Calculated properties

Crystal  Space group  Case  experiment  Functional  Remark  Result
ThFe<sub>2</sub>Si<sub>2</sub>  Fmmm  non-spin-polarized  -  r²SCAN  -  calculated density 8.43 g/cm^3; cohesion energy 5.17 eV/atom; N(E<sub>F</sub>) 1.081 per eV per atom
RbCoO2  I-42d  -  RbCoO2 (orthorhombic, Pbca): density 4.46 g/cm³ (powder, directly measured, not X-ray density)  r2SCAN+U  -  calculated density 4.56 g/cm^3
K<sub>2</sub>Co<sub>4</sub>As<sub>2</sub>Cl  Cmmm  -  -  r2SCAN+rVV10  the magnetic order is undecided  maximum atomic magnetic moment μ<sub>max</sub> 1.75 μB; magnetization 0.39 T; modulus of the electron spin polarization P(E<sub>F</sub>) 22 %; E(lowest non-FM order) − E(FM) 0.0 meV per magnetic atom
VCrBC  Cmcm  -  -  r²SCAN  -  mean atomic volume 8.6 Å³/atom
Fe5Al  C2/m  -  -  r²SCAN  -  calculated VBM–CBM gap 0.00 eV
EuAuBi  P6<sub>3</sub>mc  -  -  r²SCAN  -  maximum atomic magnetic moment μ<sub>max</sub> 6.88 μB; magnetization 0.97 T; modulus of the electron spin polarization P(E<sub>F</sub>) 68 %; E(lowest non-FM order) − E(FM) 4 meV per magnetic atom
CaLu<sub>2</sub>HfO<sub>6</sub>  P-1  -  -  r2SCANh  -  calculated minimum direct band gap 6.33 eV; calculated band gap with SOC 6.23 eV; calculated density 8.60 g/cm^3; energy above the convex hull of competing phases 53 meV/atom
Cl3RbSr  Pnma, no. 62  -  -  r2SCAN+rVV10  -  mean atomic volume 30.0 Å³/atom
RbAg<sub>2</sub>F<sub>5</sub>  Cmmm  -  -  r²SCAN  -  calculated density 5.11 g/cm^3; energy above the convex hull of competing phases 80 meV/atom; cohesion energy 3.07 eV/atom
RbPdCrF<sub>6</sub>  Pnma  -  -  r2SCAN+U  -  mean atomic volume 15.2 Å³/atom
MgCoB<sub>2</sub>O<sub>5</sub>  P-1  -  -  r2SCAN+U  -  magnetic moment per atom 0.00 μB/atom
PtAuF6  C2/c  element: Au  -  PBEsol+U+V (U and V by linear response)  -  PBEsol+U+V max. site moment 0.58 μB
MgCuAlH<sub>6</sub>  P4<sub>2</sub>nm  -  -  r²SCAN  -  E<sub>form</sub> -0.03 eV/atom
PoI<sub>2</sub>  C2/m  -  -  HSE06  -  calculated minimum direct band gap 0.70 eV
CaS<sub>2</sub>O<sub>7</sub>  P2<sub>1</sub>  -  -  r²SCAN  -  E<sub>form</sub> -1.92 eV/atom
UZr<sub>2</sub>TaN<sub>4</sub>  R3m  -  -  r²SCAN  the magnetic order is undecided  magnetic moment per atom 0.00 μB/atom
Sc<sub>2</sub>Pt<sub>2</sub>Pb  P4/mbm  -  -  r²SCAN  -  calculated density 11.69 g/cm^3; energy above the convex hull of competing phases -21 meV/atom; cohesion energy 5.51 eV/atom; N(E<sub>F</sub>) 0.45 per eV per atom
NaOH·2H<sub>2</sub>O  P4mm  -  -  r2SCAN+rVV10  -  E<sub>form</sub> -1.20 eV/atom
KB<sub>4</sub>F<sub>13</sub>  P1  -  -  HSE06  -  calculated VBM–CBM gap 10.50 eV
K<sub>2</sub>CoPdF<sub>6</sub>  R-3  -  -  r2SCAN+U  -  calculated density 4.13 g/cm^3; energy above the convex hull of competing phases 6 meV/atom
Sm<sub>2</sub>Mg<sub>5</sub>Ni<sub>2</sub>Cd  C2/m  -  -  r²SCAN  -  E<sub>form</sub> -0.20 eV/atom
ScHfCN  R-3m  -  -  r²SCAN  -  mean atomic volume 12.1 Å³/atom
W4CoB  I422  -  -  r²SCAN  -  maximum atomic magnetic moment μ<sub>max</sub> 0.90 μB; magnetization 0.17 T; modulus of the electron spin polarization P(E<sub>F</sub>) 12 %; E(lowest non-FM order) − E(FM) 2 meV per magnetic atom
rock-salt SiC  Fm-3m  -  SiC (phase not stated): cohesive energy 6.34 eV per atom; SiC (α (6H), P63mc): density 3.2 g/cm³  r²SCAN  -  calculated density 4.08 g/cm^3; energy above the convex hull of competing phases 825 meV/atom; cohesion energy 5.62 eV/atom; N(E<sub>F</sub>) 0.12 per eV per atom